Computed values

When rhombohedral ordered PbS0.2Se0.4Te0.4 (R3m, no. 160) is calculated with GGA-PBEsol, the a is 4.382 angstrom, the unit-cell parameter c is 53.61 angstrom, the density is 8.276 g/cm3, the ⟨dNN⟩ is 3.063 angstrom, the shortest Se–neighbor distance in the first coordination shell is 3.055 angstrom and the d_max from Se to its first coordination shell is 3.068 angstrom. When LiInTe2 (P3m1) (+2.25% biaxial strain in the (0001) plane) is calculated with GGA-PBEsol, the a is 4.609 angstrom, the unit-cell parameter c is 7.147 angstrom, the density is 4.761 g/cm3, the ⟨dNN⟩ is 2.739 angstrom, the shortest Te–neighbor distance in the first coordination shell is 2.681 angstrom and the d_max from Te to its first coordination shell is 2.929 angstrom. As measured, unstrained LiInTe2 (tetragonal, I-42d) has a density of 4.87 g/cm³. We ran GGA-PBE on trigonal Te (P3121) (+1% biaxial strain in the (0001) plane) and found that its a is 4.561 angstrom, its unit-cell parameter c is 5.916 angstrom, its density is 5.963 g/cm3, its ⟨dNN⟩ is 2.885 angstrom, its shortest Te–neighbor distance in the first coordination shell is 2.885 angstrom and its d_max from Te to its first coordination shell is 2.885 angstrom. In experiments on unstrained Te (A8, P3121), a = 4.45, c = 5.88 Å. In experiments on unstrained Te (hexagonal-rhombohedral, P3121), the density is 6.24 g/cm³ (293 K). When Nb3V3As2 (R32) (-0.8% uniaxial strain along [11-20]) is calculated with GGA-PBE, the a is 7.009 angstrom, the unit-cell parameter c is 8.591 angstrom, the density is 7.965 g/cm3, the ⟨dNN⟩ is 2.535 angstrom, the shortest As–neighbor distance in the first coordination shell is 2.719 angstrom and the d_max from As to its first coordination shell is 2.813 angstrom. When orthorhombic ordered SnS1.5Se0.5 (Imm2, no. 44) (under biaxial strain of -0.75% in the (001) plane) is calculated with r²SCAN, the a is 7.369 angstrom, the unit-cell parameter b is 7.469 angstrom, the unit-cell parameter c is 10.61 angstrom, the density is 4.691 g/cm3, the ⟨dNN⟩ is 2.595 angstrom and the shortest Sn–neighbor distance in the first coordination shell is 2.574 angstrom. When monoclinic InGaAlN3 (Cm, no. 8) (+1.2% [100] uniaxial strain) is calculated with GGA-PBE, the a is 12.38 angstrom, the unit-cell parameter b is 3.280 angstrom, the unit-cell parameter c is 7.776 angstrom, the density is 5.517 g/cm3, the ⟨dNN⟩ is 1.967 angstrom and the shortest Al–neighbor distance in the first coordination shell is 1.902 angstrom. We ran PBE+U on monoclinic Sr3ScMnO6 (C2/c, no. 15) and found that its a is 9.096 angstrom, its unit-cell parameter b is 9.823 angstrom, its unit-cell parameter c is 6.956 angstrom and its β (conventional cell) is 93.30 deg. When rhombohedral CaFe2HfO6 (R32, no. 155) is calculated with GGA-PBEsol, the a is 5.328 angstrom, the unit-cell parameter c is 12.41 angstrom, the density is 6.960 g/cm3, the ⟨dNN⟩ is 1.962 angstrom, the shortest O–neighbor distance in the first coordination shell is 1.884 angstrom and the d_max from O to its first coordination shell is 2.014 angstrom.